Compound, Symmetry, Functional, Result
InSb₄F₁₃, "I4̄, #82", DFT (r2SCAN), electron DOS effective mass 1.4 m_e; CB effective density of states at 300 K 4.2e+19 per cm³; energy separation between the two lowest conduction bands 0.32 eV; effective hole mass 15 m_e; mdh* 11 m_e; NV (300 K) 9.4e+20 per cm³
cubic perovskite cesium calcium hydride, -, DFT (r2SCAN), electron DOS effective mass 0.99 m_e; CB effective density of states at 300 K 2.5e+19 per cm³; energy separation between the two lowest conduction bands 1.35 eV; effective hole mass 1.1 m_e; mdh* 3.9 m_e; NV (300 K) 1.9e+20 per cm³
Tl3LaNp2S6, C2/m, r²SCAN+rVV10, electron DOS effective mass 4.0 m_e; CB effective density of states at 300 K 2e+20 per cm³; CB1–CB2 separation within the CBM spin channel 0.00 eV; effective hole mass 12 m_e; mdh* 10 m_e; NV (300 K) 8.3e+20 per cm³
C₁₆H₂₄CoKO₁₀, "R3, #146", r²SCAN+rVV10, electron DOS effective mass 26 m_e; CB effective density of states at 300 K 3.3e+21 per cm³; energy separation between the two lowest conduction bands 0.00 eV; mdh* 43 m_e; NV (300 K) 7.2e+21 per cm³; energy spacing of the two uppermost valence bands 0.00 eV
Sn₂CuLiCl₆, "R3, #146", r²SCAN+rVV10, electron DOS effective mass 0.77 m_e; CB effective density of states at 300 K 1.7e+19 per cm³; energy separation between the two lowest conduction bands 0.81 eV; effective hole mass 11 m_e; mdh* 22 m_e; NV (300 K) 2.5e+21 per cm³
RhTl₃F₇, "P1, #1", r²SCAN+rVV10, electron DOS effective mass 8.2 m_e; CB effective density of states at 300 K 5.8e+20 per cm³; CB1–CB2 separation within the CBM spin channel 2.00 eV; effective hole mass 2.8 m_e; mdh* 3.6 m_e; NV (300 K) 1.7e+20 per cm³
He (helium), "Fm3̄m, #225", r²SCAN+rVV10, electron DOS effective mass 1.5 m_e; CB effective density of states at 300 K 4.4e+19 per cm³
SrCdCoF6, P-31c, r²SCAN+U, electron DOS effective mass 0.38 m_e; CB effective density of states at 300 K 5.8e+18 per cm³; CB1–CB2 separation within the CBM spin channel 0.53 eV; energy of the opposite-spin conduction band minimum above the CBM 0.07 eV; mdh* 30 m_e; NV (300 K) 4e+21 per cm³
Li2PaIrO6, R-3, DFT (r2SCAN), electron DOS effective mass 9.4 m_e; CB effective density of states at 300 K 7.3e+20 per cm³; CB1–CB2 separation within the CBM spin channel 0.01 eV; effective hole mass 3.3 m_e; mdh* 4.9 m_e; NV (300 K) 2.7e+20 per cm³
Zn₂AsCl, "I4̄2d, #122", DFT (r2SCAN), electron DOS effective mass 0.17 m_e; CB effective density of states at 300 K 1.8e+18 per cm³; energy separation between the two lowest conduction bands 1.54 eV; effective hole mass 1.9 m_e; mdh* 5.4 m_e; NV (300 K) 3.2e+20 per cm³
Mo₅FeMg₄Sr₁₀O₃₀, "P1̄, #2", r²SCAN+U, electron DOS effective mass 1.8 m_e; CB effective density of states at 300 K 6e+19 per cm³; CB1–CB2 separation within the CBM spin channel 0.00 eV; energy of the opposite-spin conduction band minimum above the CBM 0.04 eV; effective hole mass 16 m_e; mdh* 5.7 m_e
TiIn₂NiO₆, "R3, #146", r²SCAN+U, electron DOS effective mass 0.43 m_e; CB effective density of states at 300 K 7e+18 per cm³; CB1–CB2 separation within the CBM spin channel 0.24 eV; effective hole mass 4.6 m_e; mdh* 7.5 m_e; NV (300 K) 5.2e+20 per cm³
CoZnBi₂O₆, "R3, #146", r²SCAN+U, electron DOS effective mass 1.2 m_e; CB effective density of states at 300 K 3.2e+19 per cm³; CB1–CB2 separation within the CBM spin channel 2.29 eV; effective hole mass 7.5 m_e; mdh* 16 m_e; NV (300 K) 1.5e+21 per cm³
WRb₂I₆, "I4/m, #87", r²SCAN+U+rVV10, electron DOS effective mass 3.7 m_e; CB effective density of states at 300 K 1.8e+20 per cm³; CB1–CB2 separation within the CBM spin channel 1.28 eV; effective hole mass 1.1 m_e; mdh* 4.4 m_e; NV (300 K) 2.3e+20 per cm³
SrSiN2, Pna21, DFT (r2SCAN), electron DOS effective mass 4.3 m_e; CB effective density of states at 300 K 2.3e+20 per cm³; energy separation between the two lowest conduction bands 0.18 eV; effective hole mass 1.5 m_e; mdh* 1.8 m_e; NV (300 K) 6.1e+19 per cm³
CoRh2O4, Fd-3m, r²SCAN+U, electron DOS effective mass 1.3 m_e; CB effective density of states at 300 K 3.7e+19 per cm³; CB1–CB2 separation within the CBM spin channel 0.35 eV; effective hole mass 5.1 m_e; mdh* 22 m_e; NV (300 K) 2.6e+21 per cm³